First-principles data

crystal  space group  functional  result
C12H16N6O6  P21/c, monoclinic  r2SCAN+rVV10  occupation n_2p per C atom 2.6; occupied C 2p band center relative to the valence band maximum -5.08 eV; occupation n_1s per H atom 0.7; occupied H 1s band center relative to the valence band maximum -5.43 eV; occupation n_2p per O atom 4.4; occupied O 2p band center relative to the valence band maximum -3.44 eV
Ac2KI7  Cmmm, orthorhombic  r2SCAN+rVV10  occupation n_3p per K atom 6.0; occupied K 3p band center relative to the valence band maximum -14.34 eV; occupation n_6d per Ac atom 1.8; occupation n_5f per Ac atom 0.5; occupied Ac 5f band center relative to the valence band maximum -2.30 eV; occupation n_5p per I atom 5.3
Zr2Nb  C2/m  r2SCAN meta-GGA  occupation n_4d per Zr atom 3.0; occupied Zr 4d band center relative to the Fermi level -1.41 eV; occupation n_4d per Nb atom 4.4; occupied Nb 4d band center relative to the Fermi level -1.36 eV
InRuNiSc  F-43m, cubic  r2SCAN meta-GGA  occupation n_3d per Sc atom 1.8; occupied Sc 3d band center relative to the Fermi level -2.32 eV; occupation n_3d per Ni atom 8.9; occupied Ni 3d band center relative to the Fermi level -2.04 eV; occupation n_4d per Ru atom 7.6; occupied Ru 4d band center relative to the Fermi level -1.97 eV
Ga6Zn7  R-3m, rhombohedral  r2SCAN meta-GGA  occupation n_3d per Zn atom 10; occupied Zn 3d band center relative to the Fermi level -7.97 eV; occupation n_4s per Ga atom 1.5; occupied Ga 4s band center relative to the Fermi level -5.61 eV; occupation n_4p per Ga atom 2.4; occupied Ga 4p band center relative to the Fermi level -4.07 eV
VNb4Ge3  I4/mcm, tetragonal  r2SCAN meta-GGA  occupation n_4d per Nb atom 4.3; occupied Nb 4d band center relative to the Fermi level -2.41 eV; occupation n_3d per V atom 3.9; occupied V 3d band center relative to the Fermi level -1.76 eV; occupation n_4s per Ge atom 1.2; occupied Ge 4s band center relative to the Fermi level -9.64 eV
Sb2AsS4Cl  C2/m, monoclinic  r2SCAN+rVV10  occupation n_5s per Sb atom 1.9; occupied Sb 5s band center relative to the valence band maximum -8.23 eV; occupation n_5p per Sb atom 2.4; occupation n_4s per As atom 2.0; occupied As 4s band center relative to the valence band maximum -9.80 eV; occupation n_4p per As atom 2.5
Eu2CoS2O14Te2  P-1, triclinic  r2SCAN+U  occupation n_5s per Te atom 1.3; occupied Te 5s band center relative to the Fermi level -8.63 eV; occupation n_5p per Te atom 1.9; occupied Te 5p band center relative to the Fermi level -4.64 eV; occupation n_3p per S atom 1.2; occupied S 3p band center relative to the Fermi level -7.24 eV
Sc2TiGaN  P4/mmm  r2SCAN meta-GGA  occupation n_4p per Ga atom 2.8; occupied Ga 4p band center relative to the Fermi level -2.18 eV; occupation n_2p per N atom 4.2; occupied N 2p band center relative to the Fermi level -4.91 eV
AlPtZr2  Amm2, orthorhombic  r2SCAN meta-GGA  occupation n_4d per Zr atom 3.0; occupied Zr 4d band center relative to the Fermi level -2.06 eV; occupation n_5d per Pt atom 8.9; occupied Pt 5d band center relative to the Fermi level -4.09 eV; occupation n_3p per Al atom 2.4; occupied Al 3p band center relative to the Fermi level -2.51 eV
Al5Ir3La2  Ibam, orthorhombic  r2SCAN meta-GGA  occupation n_3p per Al atom 2.1; occupied Al 3p band center relative to the Fermi level -3.11 eV
Sn4Sb3  R-3m, rhombohedral  r2SCAN+rVV10  occupation n_5s per Sn atom 1.6; occupied Sn 5s band center relative to the Fermi level -6.75 eV; occupation n_5p per Sn atom 2.3; occupied Sn 5p band center relative to the Fermi level -3.36 eV; occupation n_5s per Sb atom 1.6; occupied Sb 5s band center relative to the Fermi level -9.23 eV
CuTeSCl  P21/c, monoclinic  r2SCAN+rVV10  occupation n_3p per S atom 4.4; occupied S 3p band center relative to the valence band maximum -3.91 eV; occupation n_3p per Cl atom 5.6; occupied Cl 3p band center relative to the valence band maximum -3.53 eV
PaNaKCl6  P-31c, trigonal  r2SCAN+rVV10  occupation n_3p per K atom 6.0; occupied K 3p band center relative to the valence band maximum -13.87 eV; occupation n_6d per Pa atom 2.1; occupation n_5f per Pa atom 1.8; occupied Pa 5f band center relative to the valence band maximum -1.62 eV; occupation n_3p per Cl atom 5.4
MgH2  Pnma, orthorhombic  r2SCAN meta-GGA  occupation n_1s per H atom 1.7; occupied H 1s band center relative to the valence band maximum -3.80 eV
PbPt2Yb2  P4/mbm, tetragonal  r2SCAN meta-GGA  occupation n_5d per Yb atom 1.9; occupied Yb 5d band center relative to the Fermi level -3.35 eV; occupation n_4f per Yb atom 13.7; occupied Yb 4f band center relative to the Fermi level -0.34 eV; occupation n_5d per Pt atom 9.1; occupied Pt 5d band center relative to the Fermi level -3.12 eV
Zn3AsP  P21/m, monoclinic  r2SCAN meta-GGA  occupation n_3d per Zn atom 10; occupied Zn 3d band center relative to the valence band maximum -7.66 eV; occupation n_4s per As atom 1.8; occupied As 4s band center relative to the valence band maximum -11.11 eV; occupation n_4p per As atom 4.7; occupied As 4p band center relative to the valence band maximum -3.00 eV
ZrLa4N4  R-3m, rhombohedral  r2SCAN+rVV10  occupation n_2p per N atom 3.9; occupied N 2p band center relative to the Fermi level -3.42 eV
CoBr3  C2/m  r2SCAN+U+rVV10  occupation n_3d per Co atom 7.3; occupied Co 3d band center relative to the Fermi level -3.66 eV; occupation n_4p per Br atom 5.3; occupied Br 4p band center relative to the Fermi level -2.09 eV
HfTa2Nb2  R-3m  r2SCAN meta-GGA  occupation n_5d per Hf atom 3.0; occupied Hf 5d band center relative to the Fermi level -1.67 eV; occupation n_5d per Ta atom 3.9; occupied Ta 5d band center relative to the Fermi level -1.62 eV; occupation n_4d per Nb atom 4.4; occupied Nb 4d band center relative to the Fermi level -1.58 eV
Ce2KBr6  C2/m, monoclinic  r2SCAN+U  occupation n_3p per K atom 5.8; occupied K 3p band center relative to the valence band maximum -16.11 eV; occupation n_5d per Ce atom 1.1; occupied Ce 5d band center relative to the valence band maximum -5.60 eV; occupation n_4f per Ce atom 1.5; occupied Ce 4f band center relative to the valence band maximum -0.83 eV
Ru2Y2Si  C2/c, monoclinic  r2SCAN meta-GGA  occupation n_4d per Y atom 1.9; occupied Y 4d band center relative to the Fermi level -2.28 eV; occupation n_4d per Ru atom 7.5; occupied Ru 4d band center relative to the Fermi level -2.14 eV; occupation n_3p per Si atom 2.7; occupied Si 3p band center relative to the Fermi level -3.52 eV
Sn4OS3  Pmn21, orthorhombic  r2SCAN+rVV10  occupation n_5s per Sn atom 1.7; occupied Sn 5s band center relative to the valence band maximum -5.91 eV; occupation n_5p per Sn atom 1.5; occupied Sn 5p band center relative to the valence band maximum -3.58 eV; occupation n_2p per O atom 5.0; occupied O 2p band center relative to the valence band maximum -4.45 eV
NpRbCs2Cl6  P21/c, monoclinic  r2SCAN+U  occupation n_5p per Cs atom 6.0; occupied Cs 5p band center relative to the valence band maximum -8.16 eV; occupation n_4p per Rb atom 6.0; occupied Rb 4p band center relative to the valence band maximum -10.57 eV; occupation n_6d per Np atom 1.7; occupation n_5f per Np atom 4.2
AlCm3TiS7  P63, hexagonal  r2SCAN meta-GGA  occupation n_3p per Al atom 1.6; Cm 6d electron count per atom (filled states) 1.8; Cm 5f electron count per atom (filled states) 7.2; centroid of the occupied Cm 5f PDOS (VBM set to zero) -3.93 eV; occupation n_3d per Ti atom 2.8; occupied Ti 3d band center relative to the valence band maximum -2.11 eV
InPd4Hf3  P4/mmm, tetragonal  r2SCAN meta-GGA  occupation n_5p per In atom 2.5; occupied In 5p band center relative to the Fermi level -3.22 eV
Al5Co4Nb  P4/mmm, tetragonal  r2SCAN meta-GGA  occupation n_4d per Nb atom 4.4; occupied Nb 4d band center relative to the Fermi level -2.26 eV; occupation n_3d per Co atom 8.1; occupied Co 3d band center relative to the Fermi level -1.97 eV; occupation n_3p per Al atom 2.3; occupied Al 3p band center relative to the Fermi level -4.19 eV
PdGe4  P4/nbm, tetragonal  r2SCAN+rVV10  occupation n_4d per Pd atom 9.2; occupied Pd 4d band center relative to the Fermi level -4.24 eV; occupation n_4s per Ge atom 1.6; occupied Ge 4s band center relative to the Fermi level -8.11 eV; occupation n_4p per Ge atom 2.4; occupied Ge 4p band center relative to the Fermi level -4.02 eV
Ti2SrAs2O  P4/mmm, tetragonal  r2SCAN meta-GGA  occupation n_3d per Ti atom 2.7; occupied Ti 3d band center relative to the Fermi level -2.87 eV; occupation n_4s per As atom 1.7; occupied As 4s band center relative to the Fermi level -11.09 eV; occupation n_4p per As atom 4.3; occupied As 4p band center relative to the Fermi level -2.98 eV
Cr8GaZn3S16  R3m, rhombohedral  r2SCAN meta-GGA  occupation n_3d per Zn atom 10; occupied Zn 3d band center relative to the Fermi level -8.21 eV; occupation n_4s per Ga atom 1.0; occupied Ga 4s band center relative to the Fermi level -9.26 eV; occupation n_4p per Ga atom 1.6; occupation n_3d per Cr atom 4.7
TiZrMg  P4/nmm, tetragonal  r2SCAN meta-GGA  occupation n_4d per Zr atom 3.4; occupied Zr 4d band center relative to the Fermi level -1.31 eV; occupation n_3d per Ti atom 2.9; occupied Ti 3d band center relative to the Fermi level -1.17 eV
SrH2  P63/mmc, hexagonal  r2SCAN meta-GGA  occupation n_1s per H atom 1.6; occupied H 1s band center relative to the valence band maximum -2.66 eV